DFT results

r²SCAN gives yttrium tantalate (I4$_1$/amd, No. 141) a ρ of 6.304 g cm⁻³, a ⟨d$_{NN}$⟩ of 1.921 angstrom, a unit-cell edge length a of 7.255 angstrom, a c lattice constant of 6.683 angstrom and an average nearest-neighbor distance around Ta (CN = 4) of 1.850 angstrom. In the lab, YTaO4 (phase not stated) shows a density of 7.5 g/cm³ (Nb-activated phosphor).
SevenNet-0 (machine-learned potential) gives dihafnium nitride (R$\bar{3}$m, No. 166) a formation energy from the elements of -1.35 eV/atom.
HSE06 gives GeLuZr (P4/nmm, No. 129) a formation energy from the elements of -0.79 eV/atom.
PBEsol gives Mn3Co4Zn (R-3m) a net spin moment of 1.38 Bohr magnetons per atom.
r²SCAN gives MoV$_4$ (R$\bar{3}$m, No. 166) a mean atomic volume of 13.7 A^3/atom.
PBEsol predicts that Ba2PdAuP2 (P-6m2) has a formation energy from the elements of -0.97 eV/atom.
PBEsol+SOC gives HfZr3Zn4 (Im-3m) a density of states N(E) averaged over approximately E$_F$ ± 0.2 eV of 0.271 states/eV per atom.
HSE03+SOC predicts that AgAsLi$_2$S$_4$ (I$\bar{4}$2m, No. 121) has a theoretical E$_{gap}$ of 2.32 eV.
r²SCAN gives F$_6$GaNb (P312, No. 149) ((0001) in-plane biaxial strain of +1.6%) (remark: doubtful: it relaxed to a cell whose proportions differ from the given one's by over 8%) a theoretical E$_g$ (direct) of 3.625 eV.
r²SCAN+D3(BJ) gives MoNbSe$_3$Te (P3m1, No. 156) a density of states N(E) averaged over approximately E$_F$ ± 0.2 eV of 0.512 states/eV per atom.
r²SCAN predicts that tantalum disilicide (Cmcm, No. 63) (remark: without LO-TO splitting) has a top zone-centre optical mode of 448 1/cm.
r²SCAN predicts that SnSiC (P-3m1) (+3% uniaxial strain along [1-100]) (remark: without LO-TO splitting) has a top zone-centre optical mode of 834 1/cm.